DFT results

Q: What does r2SCAN+rVV10 give for Tl2CeTmSe4 in P2/m, #10?
A: The energy of formation is -1.6 eV per atom.

Task: estimate the DFT-r2SCAN result for CaScIr in P4/nmm, #129.
Answer: states at the Fermi level 0.33 per eV per atom

Task: estimate the DFT-r2SCAN result for CrMn2Zn in Fm-3m, #225.
Answer: unscreened plasma energy of free electrons 4.72 eV, lowest plasmon 14.52 eV, sunlight absorbed by an opaque piece 45 %, daylight through a 10 nm film 39 % and mean interband ε2 from 800 to 2500 nm 29

Task: estimate the DFT-r2SCAN result for Ca6InGa in I4/mmm.
Answer: shear modulus 16.4 GPa, Young's modulus 40.2 GPa, Poisson ratio 0.23, density 2.55 g/cm³, hydrostatic bulk modulus 24.6 GPa and universal anisotropy index 0.81

Q: What does r2SCAN+rVV10 give for Cs2NaCaBr5 in Cmc21, #36?
A: The computed least direct gap is 4.71 eV.

Q: What does DFT-r2SCAN give for ordered Mg0.75Zn0.25Rh in R-3m, #166?
A: The interband ε2 (0.5 eV) is 49, the interband ε2 (0.75 eV) is 26, the interband ε2 (1 eV) is 15, the interband ε2 (1.25 eV) is 12, the interband ε2 (1.5 eV) is 9.4 and the interband ε2 (2 eV) is 9.6.

Task: estimate the DFT-HSE06 result for Cu2ReCl6 in R-3, #148.
Answer: computed least direct gap 2.28 eV

Task: estimate the r2SCAN+U result for Cd(VO)2(PO4)2 in Fdd2, #43.
Answer: electrons per atom (filled shells, O 2p) 5.0 and band centre from the valence band top (filled shells, O 2p) -3.84 eV